a mean-field microkinetic model on RPBE//rev-vdW-DF2 (worse than guessing on published processes) run on thermal ALD of TiSi2 on Si-terminated C49-TiSi2(021) (axes a < c < b) from Ti(N(CH3)2)3Cp, then Si3H8, doses: 10 Pa for 2 s then 100 Pa for 10 s, with 5 s purges (remark: this model missed its lab check; the model has no sink for the precursor's carbon, so any that stays limits growth; no growth of TiSi2; that may be false, as this functional puts deposition too far uphill) finished: net per-cycle Si growth at 100 °C = 0.00 atoms/nm², net per-cycle Ti growth at 100 °C = 0.00 atoms/nm², net per-cycle Si growth at 200 °C = 0.00 atoms/nm², net per-cycle Ti growth at 200 °C = 0.00 atoms/nm², net per-cycle Si growth at 300 °C = 0.00 atoms/nm², net per-cycle Ti growth at 300 °C = 0.00 atoms/nm²